Computed values

Crystal & Space group & System & Theory & Remark & Result \\
\hline
CaRh$_{2}$GeP & I4mm & on the lattice of BaRh2GeP & PBEsol & - & ρλ along the c-axis 26.78 10⁻¹⁶ Ω m² \\
Rh$_{3}$Pd$_{3}$Zn$_{3}$In$_{2}$Ga & Cmm2 & - & r2SCAN & doubtful: the cell and its end members may not have kept one structure & mixing enthalpy with respect to P4mm RhPdZnGa and P4mm RhPdZnIn 17.89 meV atom⁻¹ \\
Ti$_{2}$Cu$_{2}$C (titanium copper carbide) & R$\bar{3}$m & - & LAK & doubtful: it includes the strain energy of another functional's geometry & formation energy per atom -0.29 eV atom⁻¹ \\
Ga$_{4}$PAs$_{2}$Sb & I$\bar{4}$ & - & PBEsol & - & hole effective mass (harmonic mean over directions) 0.080 m_e; VRH shear modulus G 41.45 GPa; Young's modulus (Voigt–Reuss–Hill average) 103.2 GPa; stiffness matrix element C11 106.5 GPa; stiffness matrix element C12 47.90 GPa \\